Calculated properties

Task: estimate the r2SCAN+rVV10 result for a surface Ru atom (bonded to 9 Ru, and to Cl and Ti of the adsorbate; 0.1 Å above the adsorbate-free surface's top heavy atom) beside the adsorbed product of the step TiCl2* → TiCl* + Cl* (earlier: TiCl4 dissociates at its bond to Cl, then the fragment gives Cl to the face) on Ru(0001) (clean surface) (coverage 0.99 per nm²) (remark: the product may have lower forms).
Answer: shortest bond length Ru-Ru 2.63 Å, longest bond length Ru-Ru 2.82 Å, bond length Ru-Cl (to the adsorbate) 2.43 Å and bond length Ru-Ti (to the adsorbate) 2.54 Å